Simulation summary

Task: estimate the r2SCAN+rVV10 result for a loss peak (mostly the O-H stretch of weakly hydrogen-bonded OH bonded to Si; the lower in wavenumber of 2 such) in the infrared difference spectrum (after less before, reacting groups only, field normal to the surface, 20 cm-1 line width) of the step Mo(CO)6 → Mo(CO)5* + CO on hydroxylated α-cristobalite SiO2(101) (single silanols, 4.9 OH/nm²) (in-plane cell area of 1.6 nm²) (remark: not checked against measurements; the product may have lower forms).
Answer: IR int. loss (normalized per cell, height-matched single line) 25 km/mol

Task: estimate the r2SCAN+rVV10 result for a loss peak (mostly the O-H stretch of weakly hydrogen-bonded OH bonded to two Zn) in the infrared difference spectrum (after less before, reacting groups only, field normal to the surface, 20 cm-1 line width) of the step O-HfCl3* + H2O → O-HfCl2(OH)* + HCl (earlier: HfCl4 binds at O-H and loses Cl as HCl) on a-InGaZnO4 terminated by OH at an areal density of 6.9 nm⁻² (in-plane cell area of 1.2 nm²) (remark: not checked against measurements; one small patch, and a learned potential made the glass; other bonds also changed, which the equation doesn't show; the product may have lower forms).
Answer: IR int. loss (normalized per cell, height-matched single line) 16 km/mol

Task: estimate the r2SCAN+rVV10 result for a loss peak (mostly the Si-H stretch of SiH bonded to three Si) in the infrared difference spectrum (after less before, reacting groups only, field normal to the surface, 20 cm-1 line width) of the step O-H* + O-MoO2Cl* → (O)2MoO2* + HCl (earlier: MoO2Cl2 binds at O-H and loses Cl as HCl) on OH/H-terminated Si(100)-(2×1) (one of each per dimer, all OH on the same side of the dimer row) (in-plane cell area of 1.2 nm²) (remark: not checked against measurements; the product may have lower forms).
Answer: IR int. loss (normalized per cell, height-matched single line) 20 km/mol

Task: estimate the r2SCAN+rVV10 result for a loss peak (mostly the C-H stretch of CH3 bonded to N; the 2nd highest in wavenumber of 3 such) in the infrared difference spectrum (after less before, reacting groups only, field normal to the surface, 20 cm-1 line width) of the step NMe2* + H* → HNMe2 (earlier: HNMe2 dissociates at a bond to H) on bare (111)-oriented Ir (in-plane cell area of 1.0 nm²) (remark: not checked against measurements; the product may have lower forms).
Answer: IR int. loss (normalized per cell, height-matched single line) 1.5 km/mol

Task: estimate the r2SCAN+rVV10 result for a loss peak (mostly the O-H stretch of OH bonded to two Hf) in the infrared difference spectrum (after less before, reacting groups only, field normal to the surface, 20 cm-1 line width) of the step O-H* + MoO2Cl2 → O-MoO2Cl* + HCl on HfO2(001) (monoclinic, hydroxylated, 7.6 bridging OH/nm²) (in-plane cell area of 1.1 nm²) (remark: not checked against measurements; the product may have lower forms).
Answer: IR int. loss (normalized per cell, height-matched single line) 26 km/mol